Within PBEsol (partly with r2SCAN force constants) + T-matrix and Boltzmann transport, the point defect Cu(Al) in zincblende aluminum phosphide [F-43m] (charge -2, no free-carrier scattering, 1e20 defects/cm³) (remark: the same calculation in r2SCAN missed its lab check on dopants that give free carriers) is found to have an average phonon-defect scattering rate at 1 THz due to the mass difference only of 0.086 ns⁻¹, an average phonon-defect scattering rate at 1.5 THz due to the mass difference only of 0.57 ns⁻¹, an average phonon-defect scattering rate at 2 THz due to the mass difference only of 2.9 ns⁻¹, an average phonon-defect scattering rate at 3 THz due to the mass difference only of 56 ns⁻¹, an average phonon-defect scattering rate at 4 THz due to the mass difference only of 40 ns⁻¹ and an average phonon-defect scattering rate at 6 THz due to the mass difference only of 24 ns⁻¹.

The point defect Au(Ga) in monoclinic gallium oxide (octahedral Ga site, charge +2, no free-carrier scattering, 1e20 defects/cm³) was studied in HSE06 (partly with r2SCAN force constants) + T-matrix and Boltzmann transport (remark: the same calculation in r2SCAN missed its lab check on dopants that give free carriers; the longest shear waves are probably too slow), where its average phonon-defect scattering rate at 1 THz due to the mass difference only equals 0.32 ns⁻¹.

C on Ga's site in zinc-blende GaSb [F-43m] (charge +1, no free-carrier scattering, 1e20 defects/cm³) was studied in HSE06 (partly with r2SCAN force constants) + T-matrix and Boltzmann transport (remark: the same calculation in r2SCAN missed its lab check on dopants that give free carriers), where its average phonon-defect scattering rate at 0.5 THz due to the mass difference only equals 0.011 ns⁻¹, its average phonon-defect scattering rate at 1 THz due to the mass difference only equals 0.21 ns⁻¹, its average phonon-defect scattering rate at 1.5 THz due to the mass difference only equals 2.3 ns⁻¹, its average phonon-defect scattering rate at 2 THz due to the mass difference only equals 13 ns⁻¹ and its average phonon-defect scattering rate at 3 THz due to the mass difference only equals 16 ns⁻¹.

The point defect Fe(B) in cubic boron arsenide [F-43m] (neutral, 1 unpaired electron, 1e20 defects/cm³) was studied in HSE06 (partly with r2SCAN force constants) + T-matrix and Boltzmann transport (remark: the same calculation in r2SCAN missed its lab check; leaves out scattering by the defect's spin or reorientation; rough, as its spin state depends on the k-points), where its average phonon-defect scattering rate at 1.5 THz due to the mass difference only equals 0.085 ns⁻¹, its average phonon-defect scattering rate at 2 THz due to the mass difference only equals 0.30 ns⁻¹, its average phonon-defect scattering rate at 3 THz due to the mass difference only equals 2.3 ns⁻¹, its average phonon-defect scattering rate at 4 THz due to the mass difference only equals 16 ns⁻¹, its average phonon-defect scattering rate at 6 THz due to the mass difference only equals 17 ns⁻¹ and its average phonon-defect scattering rate at 8 THz due to the mass difference only equals 7.3 ns⁻¹.

Within r2SCAN + T-matrix and Boltzmann transport, the point defect F(As) in cubic aluminum arsenide (charge +2, F relaxed off the site, no free-carrier scattering, 1e20 defects/cm³) (remark: this method missed its lab check on dopants that give free carriers) is found to have an average phonon-defect scattering rate at 0.5 THz due to the mass difference only of 0.0085 ns⁻¹, an average phonon-defect scattering rate at 1 THz due to the mass difference only of 0.14 ns⁻¹, an average phonon-defect scattering rate at 1.5 THz due to the mass difference only of 0.73 ns⁻¹, an average phonon-defect scattering rate at 2 THz due to the mass difference only of 2.5 ns⁻¹, an average phonon-defect scattering rate at 3 THz due to the mass difference only of 18 ns⁻¹ and an average phonon-defect scattering rate at 4 THz due to the mass difference only of 55 ns⁻¹.

The point defect F(P) in cubic gallium phosphide (neutral, F relaxed off the site, like an interstitial beside a vacancy, 1e20 defects/cm³) was studied in r2SCAN + T-matrix and Boltzmann transport (remark: this method missed its lab check), where its average phonon-defect scattering rate at 0.5 THz due to the mass difference only equals 0.00027 ns⁻¹, its average phonon-defect scattering rate at 1 THz due to the mass difference only equals 0.0045 ns⁻¹, its average phonon-defect scattering rate at 1.5 THz due to the mass difference only equals 0.025 ns⁻¹, its average phonon-defect scattering rate at 2 THz due to the mass difference only equals 0.099 ns⁻¹ and its average phonon-defect scattering rate at 3 THz due to the mass difference only equals 0.95 ns⁻¹.

Within r2SCAN + T-matrix and Boltzmann transport, the point defect In(Ge) in tetragonal germanium dioxide (charge -1, no free-carrier scattering, 1e20 defects/cm³) (remark: this method missed its lab check on dopants that give free carriers) is found to have an average phonon-defect scattering rate at 1.5 THz due to the mass difference only of 0.058 ns⁻¹, an average phonon-defect scattering rate at 2 THz due to the mass difference only of 0.20 ns⁻¹, an average phonon-defect scattering rate at 3 THz due to the mass difference only of 1.6 ns⁻¹, an average phonon-defect scattering rate at 4 THz due to the mass difference only of 12 ns⁻¹, an average phonon-defect scattering rate at 6 THz due to the mass difference only of 24 ns⁻¹ and an average phonon-defect scattering rate at 8 THz due to the mass difference only of 14 ns⁻¹.

The point defect Na(In) in bixbyite indium oxide [Ia-3] (C2-symmetric In site, neutral, 1e20 defects/cm³) was studied in HSE06 (partly with r2SCAN force constants) + T-matrix and Boltzmann transport (remark: the same calculation in r2SCAN missed its lab check), where its average phonon-defect scattering rate at 0.5 THz due to the mass difference only equals 0.0091 ns⁻¹, its average phonon-defect scattering rate at 1 THz due to the mass difference only equals 0.14 ns⁻¹, its average phonon-defect scattering rate at 1.5 THz due to the mass difference only equals 0.64 ns⁻¹, its average phonon-defect scattering rate at 2 THz due to the mass difference only equals 1.9 ns⁻¹, its average phonon-defect scattering rate at 3 THz due to the mass difference only equals 9.3 ns⁻¹ and its average phonon-defect scattering rate at 4 THz due to the mass difference only equals 32 ns⁻¹.